Calculated properties

NiPd3Co2 (P3m1) by PET-OMat-S (machine-learned potential) -> Voigt–Reuss–Hill shear modulus 57.47 GPa, polycrystalline Young's modulus (Hill) 155.6 GPa, C11 273.0 GPa, C12 146.9 GPa, C13 116.9 GPa, C33 287.4 GPa
TlLa5SeS3 (Cm) by PET-MAD-S 1.6 (machine-learned potential) -> Voigt–Reuss–Hill shear modulus 33.84 GPa, polycrystalline Young's modulus (Hill) 89.04 GPa, ω_max(Γ) of the simulation cell 236.7 cm⁻¹, E_mix (ref. La5TlSe4 and La5TlS4, both I4/m) 4.261 meV/atom, ν_VRH 0.316, polycrystalline longitudinal sound velocity 4.433 km s⁻¹
Al3AgAsPTe2 (I2_12_12_1) by PET-OMat-S (machine-learned potential) -> Voigt–Reuss–Hill shear modulus 14.22 GPa, polycrystalline Young's modulus (Hill) 39.25 GPa, ω_max(Γ) of the simulation cell 392.8 cm⁻¹, E_mix (ref. AgAl3As2Te2 and AgAl3P2Te2, both P-4m2) 0.338 meV/atom, ν_VRH 0.380, polycrystalline longitudinal sound velocity 4.126 km s⁻¹
Al5Co4Ta (P4/mmm) by PET-OMat-S (machine-learned potential) -> Voigt–Reuss–Hill shear modulus 97.49 GPa, polycrystalline Young's modulus (Hill) 245.4 GPa, C11 276.1 GPa, C12 107.4 GPa, C13 131.4 GPa, C33 234.8 GPa
Al3CuRu2 (P4/nmm) by SevenNet-l3i5 (machine-learned potential) -> Voigt–Reuss–Hill shear modulus 51.14 GPa, polycrystalline Young's modulus (Hill) 139.7 GPa, C11 251.3 GPa, C12 133.4 GPa, C13 143.2 GPa, C33 217.1 GPa
Mn2GeSe4 (I-42m) by SevenNet-0 (machine-learned potential) (remark: not the ground state) -> Voigt–Reuss–Hill shear modulus 12.13 GPa, polycrystalline Young's modulus (Hill) 31.48 GPa, C11 35.45 GPa, C12 16.85 GPa, C13 22.84 GPa, C33 39.67 GPa
In4TlI5 (Immm) by DFT-PBEsol -> Voigt–Reuss–Hill shear modulus 7.24 GPa, polycrystalline Young's modulus (Hill) 19.15 GPa, ν_VRH 0.322, polycrystalline longitudinal sound velocity 2.252 km s⁻¹, S-wave velocity of the polycrystalline material 1.154 km s⁻¹
Zn3Sr2Ba2F14 (P3) by SevenNet-0+D3(BJ) (machine-learned potential) -> Voigt–Reuss–Hill shear modulus 26.66 GPa, polycrystalline Young's modulus (Hill) 70.03 GPa, ω_max(Γ) of the simulation cell 453.7 cm⁻¹, E_mix (ref. Sr4Zn3F14 and Ba4Zn3F14, both P-62m) 2.657 meV/atom, ν_VRH 0.313, polycrystalline longitudinal sound velocity 4.489 km s⁻¹
SnInCu (P4_2/mmc) by MACE-MPA-0 (machine-learned potential) -> Voigt–Reuss–Hill shear modulus 16.11 GPa, polycrystalline Young's modulus (Hill) 44.18 GPa, C11 75.94 GPa, C12 50.13 GPa, C13 42.51 GPa, C33 90.69 GPa
Pb2Sn2Au2Sr3 (Cm) by MACE-MPA-0 (machine-learned potential) -> Voigt–Reuss–Hill shear modulus 15.04 GPa, polycrystalline Young's modulus (Hill) 39.38 GPa, ω_max(Γ) of the simulation cell 140.5 cm⁻¹, E_mix (ref. Sr3Au2Sn4 and Sr3Au2Pb4, both C2/m) 0.722 meV/atom, ν_VRH 0.309, polycrystalline longitudinal sound velocity 2.618 km s⁻¹
NiFe5Mn (R3m) by MACE-MPA-0 (machine-learned potential) -> Voigt–Reuss–Hill shear modulus 50.89 GPa, polycrystalline Young's modulus (Hill) 133.1 GPa, C11 224.3 GPa, C12 70.72 GPa, C13 41.44 GPa, C33 281.6 GPa
CuPt2Hf (I4/mmm) by PET-MAD-S 1.6 (machine-learned potential) -> Voigt–Reuss–Hill shear modulus 68.85 GPa, polycrystalline Young's modulus (Hill) 183.2 GPa, C11 227.8 GPa, C12 167.4 GPa, C13 134.9 GPa, C33 294.9 GPa